hybrid DFT (HSE06) gives NiVSbO6 [Cc, #9] (keeping the NiVBiO6 lattice) a largest spin moment on one atom of 1.674 μB.

DFT (r2SCAN) gives Cr2P2VO8 [P2_1/c, #14] a largest spin moment on one atom of 3.720 μB.

DFT (PBEsol) predicts that SrCaMn2O6 [Fm-3m, #225] (keeping the SrCaTi2O6 lattice) has a largest spin moment on one atom of 2.689 μB.

hybrid DFT (HSE06) gives Mg3CuO4 [P2/m, #10] a largest spin moment on one atom of 0.785 μB.

PBE+U gives Sr2NiTeO6 [I4/m, #87] (remark: not the ground state) a largest spin moment on one atom of 1.827 μB.

PBE+U predicts that EuLuCuS3 [Cmcm, #63] has a largest spin moment on one atom of 6.730 μB.

DFT (PBE) gives V9Co3InGa3 [Pm, #6] a largest spin moment on one atom of 0.000 μB.

DFT (PBE) gives nickel(II) telluride [P6_3/mmc, #194] (keeping the TiTe lattice) a largest spin moment on one atom of 0.000 μB.

PBE+U predicts that Na5AgMn3O6 [C2/c, #15] has a largest spin moment on one atom of 4.510 μB.

hybrid DFT (HSE06) predicts that CrMn2Se3 [C2/m] has a largest spin moment on one atom of 4.277 μB.

DFT-LDA gives Bi2RuAlO6 [Fm-3m] (at 6 GPa) (remark: doubtful) a largest spin moment on one atom of 0.001 μB.

PBE+U gives Eu2Pd7P4 [Pmn21] a largest spin moment on one atom of 6.710 μB.

PBE+U predicts that BiCr2SbO6 [R3, #146] has a largest spin moment on one atom of 2.940 μB.

PBE+U gives BaCr2Ga2O7 [C2/c, #15] a largest spin moment on one atom of 2.940 μB.

PBE+U predicts that LiV2F7 [C2/c, #15] has a largest spin moment on one atom of 1.910 μB.

DFT (r2SCAN) gives CuMnRh2F12 [P-1, #2] (remark: not the ground state) a largest spin moment on one atom of 2.891 μB.